With hybrid DFT (HSE06), we obtain for C4H8Cl3GaO (P21/m) a computed least direct gap of 6.65 eV and a computed band gap with spin-orbit coupling of 6.56 eV.

Calculations on C6H12ClCuNO5 (Cc) with r2SCAN+rVV10 yield a gap slope with pressure of 10.4 meV/GPa, a computed gap slope with log volume of -0.26 eV, a computed least direct gap slope with log volume of 1.19 eV and a hydrostatic bulk modulus of 25.1 GPa.

With r2SCAN + SOC, we obtain for RbKTi4(PO4)6 (R-3) a valence spin splitting of 0.00 meV, a valence spin splitting coefficient α of 0.00 eV Å, a conduction spin splitting of 0.00 meV and a conduction spin splitting coefficient α of 0.00 eV Å.

With DFT (r2SCAN), we obtain for ScTaIr2 (Pm) a computed band gap with spin-orbit coupling of 0.00 eV.